Simulation summary

Si(100)-(2×1), with one NH2 and one H on each dimer, and every NH2 on the same side of the row, those unreacted Si-H bonds that were held in place (3 per cell) around the step N-H* + Hf(NEtMe)4 → N-Hf(NEtMe)3* + HNEtMe, 1.2 nm² cell by finite-field PBEsol (remark: not checked against measurements; each bond is taken as a local mode) -> integrated molar absorption coefficient summed over their IR stretching bands (before the step, field normal to the surface) 52 km/mol
(101)-oriented alpha-cristobalite SiO2 with 4.9 Q3 Si-OH surface sites per nm², those unreacted O-H bonds that were held in place (1 per cell) around the step O-MoOCl3* + H → O-MoOCl2* + HCl (earlier: MoOCl4 binds at O-H and loses Cl as HCl), computational cell 1.6 nm² in area by finite-field PBEsol (remark: not checked against measurements; the product may have lower forms; each bond is taken as a local mode) -> summed IR stretch intensity (after the step, E ⊥ surface) 6 km/mol